Calculated properties

BaHfSi3O9 in #150 by r2SCAN → bulk elastic modulus 72 GPa
silicon mononitride in #194 by r2SCAN → bulk elastic modulus 83 GPa
Tl2TiO5 in C2/c by r2SCAN+rVV10 → bulk elastic modulus 158 GPa
AgInAl2As2S2 in P-4m2 by r2SCAN+rVV10 → bulk elastic modulus 70 GPa
Co6NbTe3 in #176 by r2SCAN → bulk elastic modulus 67 GPa
RuCd7As16 in #23 by r2SCAN+rVV10 → bulk elastic modulus 49 GPa
Zr4SnC3 in P63/mmc by r2SCAN → bulk elastic modulus 170 GPa
Y2GaRhW2O12 in #4 by r2SCAN → bulk elastic modulus 183 GPa
Mg3In2Sn3As8 in #111 by r2SCAN+rVV10 → bulk elastic modulus 56 GPa
Ni3In2Sb in #187 by r2SCAN → bulk elastic modulus 122 GPa
La2Ni2Cu in Cmcm by r2SCAN → bulk elastic modulus 63 GPa
Cu2W4O11Te2 in #71 by r2SCAN → bulk elastic modulus 59 GPa
HfMnAs in #62 by r2SCAN → bulk elastic modulus 134 GPa
Li2CaMgAl2N4 in P21/c by r2SCAN → bulk elastic modulus 116 GPa
Sc2GeTe4 in #12 by r2SCAN+rVV10 → bulk elastic modulus 43 GPa
trivanadium heptoxide in #129 by r2SCAN → bulk elastic modulus 178 GPa
MgCoFeO4 in #74 by r2SCAN → bulk elastic modulus 194 GPa
Ta3W4C3 in P4/nmm by r2SCAN → bulk elastic modulus 327 GPa
Pt4Pb in #83 by PBEsol → bulk elastic modulus 215 GPa
Ge in I-43m by r2SCAN+rVV10 → bulk elastic modulus 66 GPa [measured: Ge (Fd-3m): bulk modulus = 77.8 GPa (single crystal, 298 K, from single-crystal stiffnesses)]
CoOsP in #62 by r2SCAN → bulk elastic modulus 271 GPa
Nb10O23 in C2/m by r2SCAN → bulk elastic modulus 188 GPa
high-temperature barium metasilicate by r2SCAN → bulk elastic modulus 61 GPa
Sc2ZrN2 in #71 by r2SCAN → bulk elastic modulus 163 GPa